Relaxed structures from a DFT study of Co on Ga's site at the threading edge (a-type) dislocation in GaN (P63mc)

They can include metastable forms and reference structures, such as a clean host or a free molecule. Learned potentials proposed many of the starting structures, and made any amorphous part.

The defect in the perfect supercell (CoGa335N336, charge +1, net moment 5 μB), relaxed in r2SCAN:
672
Lattice="17.5099 -19.2996 0 20.6935 19.2996 0 0 0 10.3674" pbc="T T T"
Co 17.51 -17.461 0.003
Ga 15.899 -14.699 0.007
Ga 19.121 -14.699 0.007
Ga 22.295 -14.699 -0.001
Ga 17.51 -11.943 0
Ga 1.587 -0.938 0.007
Ga 4.778 -0.921 0
Ga 33.425 -0.921 0
Ga 36.617 -0.939 0.007
Ga 3.198 1.852 0.007
Ga 35.005 1.852 0.007
Ga 33.419 4.601 -0.001
N 17.51 -17.461 1.906
N 11.144 -11.948 1.949
N 20.692 -11.949 1.95
N 23.876 -11.948 1.949
N 9.551 -9.19 1.948
N 12.735 -9.191 1.948
N 15.918 -9.191 1.949
N 19.101 -9.191 1.949
N 22.284 -9.191 1.948
N 25.468 -9.191 1.948
N 7.959 -6.433 1.948
N 11.143 -6.433 1.948
N 14.326 -6.434 1.948
N 17.51 -6.434 1.948
N 20.693 -6.434 1.947
N 23.877 -6.434 1.947
N 27.061 -6.433 1.947
N 30.245 -6.433 1.948
N 6.366 -3.675 1.949
N 9.55 -3.676 1.948
N 12.734 -3.676 1.947
N 15.918 -3.676 1.947
N 19.101 -3.676 1.947
N 22.285 -3.676 1.947
N 25.469 -3.676 1.947
N 28.653 -3.676 1.948
N 31.837 -3.675 1.949
N 7.958 -0.918 1.949
N 11.142 -0.919 1.948
N 14.325 -0.919 1.947
N 17.509 -0.919 1.946
N 20.694 -0.919 1.946
N 23.878 -0.919 1.947
N 27.062 -0.919 1.947
N 30.246 -0.918 1.949
N 6.365 1.839 1.95
N 9.549 1.838 1.948
N 12.733 1.838 1.947
N 15.917 1.838 1.946
N 19.102 1.838 1.946
N 22.286 1.838 1.946
N 25.47 1.838 1.947
N 28.654 1.838 1.948
N 31.839 1.839 1.95
N 7.957 4.595 1.949
N 11.141 4.595 1.947
N 14.325 4.595 1.947
N 17.51 4.595 1.946
N 20.694 4.595 1.946
N 23.878 4.595 1.947
N 27.062 4.595 1.948
N 30.246 4.595 1.949
N 9.55 7.352 1.948
N 12.734 7.352 1.947
N 15.918 7.353 1.947
N 19.102 7.353 1.947
N 22.286 7.353 1.947
N 25.47 7.353 1.947
N 28.653 7.353 1.948
N 11.142 10.109 1.947
N 14.326 10.11 1.947
N 17.51 10.11 1.947
N 20.694 10.11 1.948
N 23.877 10.11 1.948
N 27.061 10.11 1.948
N 15.919 12.868 1.948
N 19.102 12.867 1.949
N 22.285 12.867 1.949
N 25.468 12.868 1.948
N 17.512 15.625 1.95
N 15.917 -14.706 1.952
N 19.102 -14.706 1.952
N 22.283 -14.705 1.951
N 14.327 -11.949 1.95
N 17.51 -11.949 1.952
N 1.59 -0.919 1.952
N 4.774 -0.918 1.952
N 33.43 -0.918 1.952
N 36.613 -0.919 1.952
N 3.183 1.84 1.952
N 35.021 1.84 1.952
N 33.43 4.595 1.951
N 20.694 15.626 1.951
N 23.876 15.625 1.95
Ga 14.319 -15.619 2.596
Ga 17.51 -15.598 2.589
Ga 20.7 -15.619 2.596
Ga 12.731 -12.863 2.59
Ga 15.917 -12.856 2.593
Ga 19.103 -12.856 2.593
Ga 22.288 -12.863 2.59
Ga 11.142 -10.107 2.587
Ga 14.325 -10.105 2.588
Ga 17.51 -10.103 2.589
Ga 20.694 -10.105 2.588
Ga 23.878 -10.107 2.587
Ga 27.061 -10.109 2.586
Ga 9.551 -7.352 2.587
Ga 12.735 -7.35 2.587
Ga 22.285 -7.35 2.586
Ga 25.469 -7.351 2.586
Ga 28.652 -7.353 2.586
Ga 15.918 -7.349 2.587
Ga 19.102 -7.349 2.587
Ga 4.778 -4.598 2.588
Ga 7.961 -4.596 2.587
Ga 11.144 -4.595 2.586
Ga 14.327 -4.594 2.586
Ga 17.51 -4.593 2.586
Ga 20.693 -4.594 2.586
Ga 23.876 -4.594 2.585
Ga 27.059 -4.595 2.586
Ga 30.242 -4.597 2.587
Ga 3.192 -1.844 2.593
Ga 6.372 -1.84 2.589
Ga 9.553 -1.839 2.587
Ga 12.735 -1.838 2.586
Ga 15.918 -1.837 2.585
Ga 19.102 -1.837 2.585
Ga 22.285 -1.838 2.585
Ga 25.468 -1.838 2.586
Ga 28.65 -1.839 2.587
Ga 31.831 -1.841 2.589
Ga 35.012 -1.845 2.593
Ga 1.613 0.907 2.589
Ga 4.785 0.916 2.593
Ga 7.963 0.918 2.588
Ga 11.144 0.919 2.586
Ga 14.327 0.919 2.585
Ga 17.51 0.919 2.585
Ga 20.693 0.919 2.585
Ga 23.876 0.919 2.585
Ga 27.059 0.919 2.586
Ga 30.241 0.918 2.588
Ga 33.419 0.915 2.593
Ga 36.59 0.907 2.589
Ga 6.372 3.677 2.59
Ga 9.553 3.677 2.587
Ga 12.735 3.676 2.586
Ga 15.918 3.676 2.585
Ga 19.102 3.676 2.585
Ga 22.285 3.676 2.585
Ga 25.468 3.676 2.586
Ga 28.65 3.676 2.587
Ga 31.832 3.677 2.59
Ga 7.961 6.435 2.587
Ga 11.143 6.434 2.586
Ga 14.326 6.433 2.585
Ga 17.51 6.432 2.585
Ga 20.693 6.432 2.585
Ga 23.877 6.433 2.586
Ga 27.06 6.433 2.586
Ga 30.242 6.435 2.587
Ga 12.734 9.19 2.586
Ga 15.918 9.189 2.586
Ga 19.102 9.189 2.586
Ga 22.285 9.189 2.586
Ga 25.469 9.19 2.586
Ga 28.652 9.191 2.586
Ga 14.325 11.946 2.586
Ga 17.509 11.945 2.587
Ga 20.694 11.944 2.587
Ga 23.878 11.945 2.587
Ga 27.062 11.947 2.587
Ga 15.915 14.701 2.588
Ga 19.101 14.7 2.59
Ga 22.287 14.7 2.59
Ga 20.694 17.453 2.596
N 14.327 -15.624 4.547
N 17.51 -15.626 4.535
N 20.692 -15.624 4.547
N 12.735 -12.867 4.542
N 15.919 -12.869 4.544
N 19.101 -12.869 4.544
N 22.284 -12.867 4.542
N 11.143 -10.109 4.54
N 14.327 -10.11 4.541
N 17.51 -10.11 4.542
N 20.692 -10.111 4.541
N 23.876 -10.11 4.54
N 27.06 -10.109 4.539
N 9.551 -7.352 4.54
N 12.735 -7.353 4.54
N 15.918 -7.353 4.54
N 19.101 -7.353 4.54
N 22.285 -7.353 4.539
N 25.468 -7.352 4.539
N 28.652 -7.352 4.539
N 4.775 -4.594 4.541
N 7.959 -4.594 4.54
N 11.142 -4.595 4.539
N 14.326 -4.595 4.539
N 17.509 -4.595 4.539
N 20.693 -4.595 4.539
N 23.877 -4.595 4.539
N 27.061 -4.595 4.539
N 30.245 -4.595 4.54
N 3.182 -1.836 4.545
N 6.366 -1.837 4.542
N 9.55 -1.838 4.54
N 12.734 -1.838 4.539
N 15.917 -1.838 4.538
N 19.101 -1.838 4.538
N 22.285 -1.838 4.538
N 25.47 -1.838 4.539
N 28.654 -1.838 4.54
N 31.838 -1.837 4.542
N 35.022 -1.836 4.545
N 1.589 0.921 4.535
N 4.773 0.92 4.545
N 7.957 0.919 4.541
N 11.141 0.919 4.539
N 14.325 0.919 4.538
N 17.509 0.919 4.538
N 20.694 0.919 4.538
N 23.878 0.919 4.538
N 27.062 0.919 4.539
N 30.246 0.919 4.541
N 33.431 0.92 4.545
N 36.614 0.921 4.535
N 6.366 3.676 4.542
N 9.55 3.676 4.54
N 12.733 3.676 4.539
N 15.917 3.676 4.538
N 19.102 3.676 4.538
N 22.286 3.676 4.538
N 25.47 3.676 4.539
N 28.654 3.676 4.54
N 31.837 3.676 4.542
N 7.958 6.433 4.54
N 11.142 6.433 4.539
N 14.326 6.433 4.539
N 17.51 6.434 4.538
N 20.694 6.434 4.538
N 23.878 6.434 4.539
N 27.062 6.433 4.539
N 30.245 6.433 4.54
N 12.734 9.191 4.539
N 15.918 9.191 4.539
N 19.102 9.191 4.539
N 22.286 9.191 4.539
N 25.47 9.191 4.539
N 28.653 9.191 4.54
N 14.327 11.948 4.539
N 17.51 11.948 4.54
N 20.694 11.948 4.54
N 23.877 11.948 4.54
N 27.061 11.948 4.54
N 15.919 14.706 4.541
N 19.102 14.705 4.542
N 22.285 14.705 4.542
N 20.694 17.462 4.547
Ga 17.51 -17.461 5.171
Ga 15.915 -14.701 5.181
Ga 19.105 -14.701 5.181
Ga 22.291 -14.701 5.182
Ga 11.14 -11.945 5.179
Ga 14.323 -11.944 5.181
Ga 17.51 -11.942 5.182
Ga 20.696 -11.944 5.181
Ga 23.88 -11.945 5.179
Ga 9.55 -9.189 5.178
Ga 12.733 -9.188 5.179
Ga 15.918 -9.187 5.179
Ga 19.102 -9.187 5.179
Ga 22.286 -9.188 5.179
Ga 25.47 -9.189 5.178
Ga 7.96 -6.433 5.178
Ga 11.143 -6.432 5.178
Ga 14.326 -6.431 5.178
Ga 17.51 -6.431 5.178
Ga 20.694 -6.431 5.178
Ga 23.877 -6.432 5.178
Ga 27.06 -6.433 5.178
Ga 30.243 -6.434 5.178
Ga 6.369 -3.678 5.18
Ga 9.552 -3.676 5.178
Ga 12.735 -3.675 5.178
Ga 15.918 -3.675 5.177
Ga 19.102 -3.675 5.177
Ga 22.285 -3.675 5.177
Ga 25.468 -3.676 5.177
Ga 28.651 -3.677 5.178
Ga 31.834 -3.678 5.179
Ga 1.593 -0.924 5.181
Ga 4.779 -0.921 5.182
Ga 7.962 -0.919 5.18
Ga 11.144 -0.919 5.178
Ga 14.327 -0.918 5.177
Ga 17.51 -0.918 5.177
Ga 20.693 -0.918 5.177
Ga 23.876 -0.919 5.177
Ga 27.059 -0.919 5.178
Ga 30.242 -0.92 5.179
Ga 33.424 -0.921 5.182
Ga 36.61 -0.924 5.181
Ga 3.188 1.84 5.181
Ga 6.372 1.839 5.181
Ga 9.553 1.839 5.179
Ga 12.735 1.838 5.178
Ga 15.918 1.838 5.177
Ga 19.102 1.838 5.177
Ga 22.285 1.838 5.177
Ga 25.468 1.838 5.177
Ga 28.65 1.838 5.179
Ga 31.832 1.839 5.181
Ga 35.015 1.839 5.181
Ga 7.962 4.597 5.179
Ga 11.144 4.596 5.178
Ga 14.327 4.595 5.177
Ga 17.51 4.595 5.177
Ga 20.693 4.595 5.177
Ga 23.876 4.595 5.177
Ga 27.059 4.595 5.178
Ga 30.241 4.597 5.179
Ga 33.422 4.599 5.182
Ga 9.552 7.353 5.178
Ga 12.735 7.352 5.177
Ga 15.918 7.351 5.177
Ga 19.102 7.351 5.177
Ga 22.285 7.351 5.177
Ga 25.468 7.352 5.178
Ga 28.651 7.353 5.178
Ga 11.143 10.109 5.178
Ga 14.326 10.108 5.178
Ga 17.51 10.107 5.178
Ga 20.694 10.107 5.178
Ga 23.877 10.107 5.178
Ga 27.06 10.109 5.178
Ga 15.917 12.864 5.179
Ga 19.101 12.862 5.179
Ga 22.286 12.862 5.179
Ga 25.47 12.864 5.179
Ga 17.509 15.619 5.181
Ga 20.694 15.616 5.182
Ga 23.878 15.619 5.181
N 17.51 -17.461 7.127
N 15.921 -14.708 7.139
N 19.098 -14.708 7.139
N 22.284 -14.705 7.135
N 11.144 -11.948 7.133
N 14.328 -11.95 7.135
N 17.51 -11.949 7.135
N 20.691 -11.95 7.135
N 23.876 -11.948 7.133
N 9.551 -9.19 7.132
N 12.735 -9.191 7.132
N 15.918 -9.191 7.133
N 19.101 -9.191 7.133
N 22.284 -9.192 7.132
N 25.468 -9.191 7.131
N 7.959 -6.433 7.132
N 11.143 -6.433 7.132
N 14.326 -6.434 7.131
N 17.51 -6.434 7.131
N 20.693 -6.434 7.131
N 23.876 -6.434 7.131
N 27.061 -6.433 7.131
N 30.245 -6.433 7.131
N 6.367 -3.675 7.133
N 9.55 -3.676 7.132
N 12.734 -3.676 7.131
N 15.918 -3.676 7.131
N 19.101 -3.676 7.13
N 22.285 -3.676 7.13
N 25.469 -3.676 7.131
N 28.653 -3.676 7.131
N 31.837 -3.675 7.133
N 1.59 -0.914 7.139
N 4.774 -0.918 7.135
N 7.958 -0.919 7.133
N 11.142 -0.919 7.131
N 14.325 -0.919 7.13
N 17.509 -0.919 7.13
N 20.694 -0.919 7.13
N 23.878 -0.919 7.13
N 27.062 -0.919 7.131
N 30.246 -0.919 7.133
N 33.43 -0.918 7.135
N 36.614 -0.914 7.139
N 3.178 1.837 7.139
N 6.364 1.838 7.135
N 9.549 1.838 7.132
N 12.733 1.838 7.131
N 15.917 1.838 7.13
N 19.102 1.838 7.13
N 22.286 1.838 7.13
N 25.47 1.838 7.131
N 28.655 1.838 7.132
N 31.84 1.838 7.135
N 35.025 1.837 7.14
N 7.957 4.595 7.133
N 11.141 4.595 7.131
N 14.325 4.595 7.13
N 17.51 4.595 7.13
N 20.694 4.595 7.13
N 23.878 4.595 7.13
N 27.062 4.595 7.131
N 30.246 4.595 7.133
N 33.429 4.595 7.135
N 9.55 7.352 7.131
N 12.734 7.353 7.131
N 15.918 7.353 7.13
N 19.102 7.353 7.13
N 22.286 7.353 7.131
N 25.47 7.353 7.131
N 28.654 7.353 7.132
N 11.142 10.109 7.131
N 14.326 10.11 7.131
N 17.51 10.11 7.131
N 20.694 10.11 7.131
N 23.877 10.11 7.131
N 27.061 10.11 7.131
N 15.919 12.868 7.132
N 19.102 12.867 7.133
N 22.285 12.867 7.133
N 25.469 12.868 7.132
N 17.512 15.626 7.135
N 20.694 15.625 7.135
N 23.876 15.626 7.135
Ga 14.321 -15.62 7.771
Ga 17.51 -15.626 7.756
Ga 20.699 -15.62 7.771
Ga 12.732 -12.863 7.772
Ga 15.918 -12.861 7.771
Ga 19.101 -12.861 7.771
Ga 22.288 -12.863 7.772
Ga 11.142 -10.107 7.771
Ga 14.326 -10.106 7.771
Ga 17.51 -10.104 7.771
Ga 20.694 -10.106 7.771
Ga 23.878 -10.107 7.77
Ga 27.061 -10.109 7.77
Ga 9.551 -7.352 7.77
Ga 12.735 -7.351 7.77
Ga 22.285 -7.351 7.77
Ga 25.469 -7.351 7.769
Ga 28.652 -7.353 7.769
Ga 15.918 -7.349 7.77
Ga 19.102 -7.349 7.77
Ga 4.778 -4.597 7.771
Ga 7.961 -4.596 7.771
Ga 11.144 -4.595 7.77
Ga 14.327 -4.594 7.769
Ga 17.51 -4.593 7.769
Ga 20.693 -4.594 7.769
Ga 23.877 -4.595 7.769
Ga 27.059 -4.595 7.769
Ga 30.242 -4.597 7.77
Ga 3.188 -1.84 7.771
Ga 6.371 -1.84 7.772
Ga 9.553 -1.838 7.77
Ga 12.735 -1.838 7.769
Ga 15.918 -1.837 7.769
Ga 19.102 -1.837 7.769
Ga 22.285 -1.838 7.769
Ga 25.468 -1.838 7.769
Ga 28.65 -1.839 7.77
Ga 31.832 -1.84 7.771
Ga 35.016 -1.84 7.771
Ga 1.589 0.921 7.756
Ga 4.779 0.917 7.771
Ga 7.962 0.918 7.771
Ga 11.144 0.919 7.77
Ga 14.327 0.919 7.769
Ga 17.51 0.919 7.769
Ga 20.693 0.919 7.769
Ga 23.876 0.919 7.769
Ga 27.059 0.919 7.77
Ga 30.242 0.918 7.771
Ga 33.424 0.917 7.771
Ga 36.614 0.921 7.756
Ga 6.371 3.677 7.772
Ga 9.553 3.676 7.77
Ga 12.735 3.676 7.769
Ga 15.918 3.676 7.769
Ga 19.102 3.676 7.769
Ga 22.285 3.676 7.769
Ga 25.468 3.676 7.769
Ga 28.65 3.676 7.77
Ga 31.832 3.677 7.772
Ga 7.961 6.435 7.771
Ga 11.143 6.434 7.77
Ga 14.326 6.433 7.769
Ga 17.51 6.432 7.769
Ga 20.693 6.432 7.769
Ga 23.877 6.433 7.769
Ga 27.06 6.433 7.77
Ga 30.243 6.435 7.771
Ga 12.734 9.19 7.769
Ga 15.918 9.189 7.769
Ga 19.102 9.189 7.769
Ga 22.285 9.189 7.77
Ga 25.469 9.19 7.77
Ga 28.652 9.191 7.77
Ga 14.325 11.946 7.77
Ga 17.509 11.945 7.77
Ga 20.694 11.944 7.771
Ga 23.878 11.945 7.771
Ga 27.062 11.947 7.77
Ga 15.916 14.702 7.771
Ga 19.101 14.7 7.772
Ga 22.287 14.7 7.772
Ga 20.694 17.455 7.771
N 17.51 -15.659 9.74
N 14.328 -15.624 9.725
N 20.692 -15.624 9.725
N 12.736 -12.867 9.726
N 15.923 -12.875 9.727
N 19.097 -12.875 9.726
N 22.283 -12.868 9.726
N 11.144 -10.11 9.724
N 14.329 -10.113 9.725
N 17.51 -10.113 9.725
N 20.691 -10.113 9.724
N 23.876 -10.11 9.724
N 27.06 -10.109 9.723
N 9.551 -7.352 9.723
N 12.735 -7.353 9.723
N 15.918 -7.354 9.723
N 19.101 -7.354 9.723
N 22.284 -7.354 9.723
N 25.468 -7.352 9.723
N 28.653 -7.352 9.723
N 4.774 -4.591 9.725
N 7.958 -4.594 9.724
N 11.142 -4.595 9.723
N 14.326 -4.596 9.723
N 17.509 -4.596 9.723
N 20.693 -4.596 9.722
N 23.877 -4.596 9.722
N 27.061 -4.595 9.723
N 30.246 -4.594 9.723
N 3.178 -1.829 9.727
N 6.364 -1.836 9.725
N 9.549 -1.838 9.724
N 12.733 -1.838 9.723
N 15.917 -1.838 9.722
N 19.101 -1.838 9.722
N 22.285 -1.838 9.722
N 25.47 -1.838 9.723
N 28.654 -1.838 9.723
N 31.84 -1.836 9.725
N 35.026 -1.829 9.727
N 1.561 0.937 9.74
N 4.765 0.92 9.727
N 7.954 0.919 9.725
N 11.14 0.919 9.723
N 14.325 0.919 9.722
N 17.509 0.919 9.722
N 20.694 0.919 9.722
N 23.878 0.919 9.722
N 27.063 0.919 9.723
N 30.249 0.919 9.725
N 33.439 0.92 9.727
N 36.643 0.937 9.74
N 6.365 3.675 9.726
N 9.549 3.676 9.724
N 12.733 3.676 9.723
N 15.917 3.676 9.722
N 19.102 3.676 9.722
N 22.286 3.676 9.722
N 25.47 3.676 9.723
N 28.654 3.676 9.724
N 31.838 3.676 9.726
N 7.957 6.433 9.724
N 11.142 6.433 9.723
N 14.326 6.433 9.722
N 17.51 6.434 9.722
N 20.694 6.434 9.722
N 23.878 6.434 9.723
N 27.062 6.433 9.723
N 30.246 6.433 9.724
N 12.734 9.191 9.723
N 15.918 9.191 9.723
N 19.102 9.191 9.723
N 22.286 9.191 9.723
N 25.47 9.191 9.723
N 28.653 9.191 9.723
N 14.327 11.949 9.723
N 17.51 11.949 9.724
N 20.694 11.949 9.724
N 23.877 11.949 9.724
N 27.06 11.949 9.723
N 15.92 14.708 9.725
N 19.102 14.707 9.726
N 22.285 14.707 9.726
N 20.694 17.463 9.725
Ga 11.14 -11.945 10.363
Ga 14.323 -11.945 10.365
Ga 20.697 -11.944 10.365
Ga 23.88 -11.945 10.363
Ga 9.55 -9.189 10.362
Ga 12.734 -9.189 10.363
Ga 15.918 -9.187 10.363
Ga 19.102 -9.188 10.363
Ga 22.286 -9.189 10.362
Ga 25.47 -9.189 10.362
Ga 7.96 -6.433 10.362
Ga 11.143 -6.433 10.362
Ga 14.326 -6.432 10.362
Ga 17.51 -6.431 10.362
Ga 20.694 -6.432 10.362
Ga 23.877 -6.433 10.361
Ga 27.06 -6.433 10.361
Ga 30.244 -6.434 10.362
Ga 6.369 -3.677 10.364
Ga 9.552 -3.676 10.362
Ga 12.735 -3.675 10.361
Ga 15.918 -3.675 10.361
Ga 19.102 -3.675 10.361
Ga 22.285 -3.675 10.361
Ga 25.468 -3.676 10.361
Ga 28.651 -3.677 10.362
Ga 31.834 -3.678 10.363
Ga 7.961 -0.92 10.363
Ga 11.144 -0.919 10.362
Ga 14.327 -0.918 10.361
Ga 17.51 -0.918 10.361
Ga 20.693 -0.919 10.36
Ga 23.877 -0.919 10.361
Ga 27.06 -0.919 10.362
Ga 30.242 -0.92 10.363
Ga 6.371 1.84 10.365
Ga 9.552 1.839 10.362
Ga 12.735 1.838 10.361
Ga 15.918 1.838 10.361
Ga 19.102 1.838 10.36
Ga 22.285 1.838 10.36
Ga 25.468 1.838 10.361
Ga 28.651 1.838 10.362
Ga 31.832 1.84 10.365
Ga 7.963 4.597 10.363
Ga 11.144 4.596 10.362
Ga 14.327 4.595 10.361
Ga 17.51 4.595 10.36
Ga 20.693 4.595 10.36
Ga 23.877 4.595 10.361
Ga 27.059 4.595 10.362
Ga 30.241 4.597 10.363
Ga 9.552 7.353 10.362
Ga 12.735 7.352 10.361
Ga 15.918 7.351 10.361
Ga 19.102 7.351 10.361
Ga 22.285 7.351 10.361
Ga 25.468 7.352 10.361
Ga 28.651 7.353 10.362
Ga 11.143 10.109 10.361
Ga 14.326 10.109 10.361
Ga 17.51 10.107 10.361
Ga 20.693 10.107 10.362
Ga 23.877 10.108 10.362
Ga 27.06 10.109 10.362
Ga 15.918 12.865 10.362
Ga 19.101 12.862 10.363
Ga 22.286 12.862 10.363
Ga 25.469 12.865 10.363
Ga 17.509 15.619 10.365
Ga 20.694 15.612 10.366
Ga 23.878 15.62 10.365
